Calculations on Hg2 Mg1 S1 Te2 in Cm with MACE-MPA-0 (machine-learned potential) yield an atomic volume of 32.5 Å^3/atom. Calculations on Ca1 In1 Pd1 Pt1 in F-43m with DFT-PBEsol yield a formation enthalpy of -0.66 eV/atom. With DFT-PBEsol, we obtain for the (001) facet of Ni1 Pt2 in I41/amd (thickness t = 17.1 Å) a DOS near EF (about ±0.2 eV) of 1.600 states/eV per atom, a spin polarization near the Fermi level of -40.49 % and a largest local spin magnetic moment μ_spin of 0.810 μ_B. Calculations on a palladium atom occupying a magnesium lattice site in wurtzite MgTe (1 out of 36) with DFT (r2SCAN) yield an a of 4.575 Å, a unit-cell parameter c of 7.432 Å, an average nearest-neighbor distance at the 4-coordinate dopant site of 2.706 Å and a ΔV/V (per-atom volumes) of -0.391 %. Calculations on a nickel atom occupying a chromium lattice site in Cr1 N1 in I4/mmm (1 out of 16) with DFT (r2SCAN) yield an a of 2.936 Å, a unit-cell parameter c of 4.133 Å, an average nearest-neighbor distance at the 6-coordinate dopant site of 2.090 Å and a ΔV/V (per-atom volumes) of -0.443 %. With AM05, we obtain for the (11-20) surface of InGa3PAs3 in R3m (8.1 Å film) an electron affinity χ of 3.75 eV. Calculations on a neutral aluminum-on-nickel antisite (6-fold site) in Al5 Cu1 Ni2 in R3m (32-atom host supercell) with DFT-PBEsol yield a DOS near EF (about ±0.4 eV) of 0.448 states/eV per atom. With hybrid DFT (HSE06), we obtain for the (100) facet of Ca1 In7 Ir2 in I4/mmm (thickness t = 9.1 Å) a DOS near EF (about ±0.2 eV) of 0.458 states/eV per atom. When TiO2 (anatase, I41/amd) is measured, the electron affinity is 4.1 eV (conduction band minimum relative to vacuum). With HSE12s, we obtain for the (101) facet of anatase (TiO2) (thickness t = 10.5 Å) an electron affinity χ of 4.37 eV. With r2SCAN+rVV10, we obtain for Co1 Hf1 Si2 in Cmcm a computed band-gap energy of 0.00 eV. Calculations on Ag5 Pt3 in P4/mmm with PET-OMAD-S (machine-learned potential) yield a min. optical phonon freq. at Γ (imag. as negative) of 39.06 1/cm. Calculations on the (100) facet of La2 Mg1 in Cmcm (thickness t = 7.6 Å) with r2SCAN+D4 yield a surface energy per unit area of 0.88 J/m2. Calculations on Ag5 Au2 Pd1 in Pbam with r2SCAN+SOC yield a DOS near EF (about ±0.4 eV) of 0.280 states/eV per atom. Calculations on Fe1 Ta1 Ti1 in Imma with DFT (r2SCAN) yield a bulk modulus B0 of 168 GPa. With hybrid DFT (HSE06), we obtain for the (101) facet of Au1 Mg4 Pd5 in P4/mmm (thickness t = 12.6 Å) a WF of 3.79 eV. With DFT-PBEsol, we obtain for the (100) facet of Mo1 Si1 Ta1 in Pnma (thickness t = 10.2 Å) a computed band-gap energy of 0.00 eV.